Calculated properties

Formula & Symmetry & System & Functional & Remark & Enthalpy relative to the Cmc21 phase [meV per atom] \\
\hline
AsSe (arsenic monoselenide) & P63/mmc & at p = 4.5 GPa & HSE06+D3(BJ) & doubtful: it includes the strain energy of another functional's geometry & 419.5 \\